First-principles data

When triclinic C6H5NO7PbS (P-1) is calculated with r²SCAN+rVV10, the electrons per atom (filled shells, Pb 6p) is 0.8, the band centre from the valence band top (filled shells, Pb 6p) is -4.54 eV, the electrons per atom (filled shells, C 2p) is 2.7, the band centre from the valence band top (filled shells, C 2p) is -4.97 eV, the electrons per atom (filled shells, O 2p) is 4.7 and the band centre from the valence band top (filled shells, O 2p) is -3.84 eV.

When orthorhombic Ag-In compound Ag5In2 (Cccm) is calculated with r2SCAN, the electrons per atom (filled shells, Ag 4d) is 9.8, the band centre from the Fermi level (filled shells, Ag 4d) is -5.05 eV, the electrons per atom (filled shells, In 5s) is 1.4, the band centre from the Fermi level (filled shells, In 5s) is -5.55 eV, the electrons per atom (filled shells, In 5p) is 2.4 and the band centre from the Fermi level (filled shells, In 5p) is -3.05 eV.

We ran r²SCAN+rVV10 on Pr2(C2O4)3·6H2O (P-1) and found that its electrons per atom (filled shells, O 2p) is 4.8 and its band centre from the valence band top (filled shells, O 2p) is -3.52 eV.

When Mg2RhIn3 (P63/mmc) is calculated with r2SCAN, the electrons per atom (filled shells, Rh 4d) is 8.6, the band centre from the Fermi level (filled shells, Rh 4d) is -2.14 eV, the electrons per atom (filled shells, In 5s) is 1.1, the band centre from the Fermi level (filled shells, In 5s) is -6.08 eV, the electrons per atom (filled shells, In 5p) is 2.6 and the band centre from the Fermi level (filled shells, In 5p) is -3.42 eV.

We ran r²SCAN+rVV10 on monoclinic LaTh4Se5 (lanthanum thorium selenide) (C2/m) and found that its electrons per atom (filled shells, Se 4p) is 4.2 and its band centre from the Fermi level (filled shells, Se 4p) is -5.01 eV.

When C5H6ClN3O3 (P21/c) is calculated with r²SCAN+rVV10, the electrons per atom (filled shells, N 2p) is 3.1, the band centre from the valence band top (filled shells, N 2p) is -6.52 eV, the electrons per atom (filled shells, Cl 3p) is 5.1 and the band centre from the valence band top (filled shells, Cl 3p) is -3.35 eV.

We ran r2SCAN on tetragonal Sc5Cu2Sb (scandium copper antimonide) (I4/mcm) and found that its electrons per atom (filled shells, Sc 3d) is 1.9, its band centre from the Fermi level (filled shells, Sc 3d) is -1.41 eV, its electrons per atom (filled shells, Cu 3d) is 9.6, its band centre from the Fermi level (filled shells, Cu 3d) is -3.38 eV, its electrons per atom (filled shells, Sb 5s) is 1.6 and its band centre from the Fermi level (filled shells, Sb 5s) is -10.10 eV.

When monoclinic Zr-Ti-Pd compound ZrTi2Pd8 (C2/m) is calculated with r2SCAN, the electrons per atom (filled shells, Zr 4d) is 2.8, the band centre from the Fermi level (filled shells, Zr 4d) is -2.85 eV, the electrons per atom (filled shells, Ti 3d) is 2.7, the band centre from the Fermi level (filled shells, Ti 3d) is -2.47 eV, the electrons per atom (filled shells, Pd 4d) is 9.3 and the band centre from the Fermi level (filled shells, Pd 4d) is -3.29 eV.

When triclinic RbPuF5 (rubidium plutonium fluoride) (P-1) is calculated with r²SCAN+U, the electrons per atom (filled shells, Rb 4p) is 6.0, the band centre from the valence band top (filled shells, Rb 4p) is -7.88 eV, the electrons per atom (filled shells, Pu 6d) is 1.1, the band centre from the valence band top (filled shells, Pu 6d) is -3.84 eV, the electrons per atom (filled shells, Pu 5f) is 4.6 and the band centre from the valence band top (filled shells, Pu 5f) is -1.23 eV.

We ran r2SCAN on monoclinic HfZrTiNi2Pd2As4 (Pm) and found that its electrons per atom (filled shells, Hf 5d) is 3.1, its band centre from the Fermi level (filled shells, Hf 5d) is -3.40 eV, its electrons per atom (filled shells, Zr 4d) is 3.1, its band centre from the Fermi level (filled shells, Zr 4d) is -3.03 eV, its electrons per atom (filled shells, Ti 3d) is 2.9 and its band centre from the Fermi level (filled shells, Ti 3d) is -2.33 eV.

We ran r²SCAN+rVV10 on Cs3Nb2AsSe11 (Cc) and found that its electrons per atom (filled shells, Cs 5p) is 6.0, its band centre from the valence band top (filled shells, Cs 5p) is -7.93 eV, its electrons per atom (filled shells, Nb 4d) is 4.0, its electrons per atom (filled shells, As 4s) is 1.8, its band centre from the valence band top (filled shells, As 4s) is -10.62 eV and its electrons per atom (filled shells, As 4p) is 3.0.

We ran r²SCAN+rVV10 on orthorhombic YZnInTe3 (yttrium zinc indium telluride) (Cmcm) and found that its electrons per atom (filled shells, Y 4d) is 1.9, its electrons per atom (filled shells, Zn 3d) is 10, its band centre from the valence band top (filled shells, Zn 3d) is -7.45 eV, its electrons per atom (filled shells, In 5s) is 1.9, its band centre from the valence band top (filled shells, In 5s) is -3.52 eV and its electrons per atom (filled shells, In 5p) is 1.1.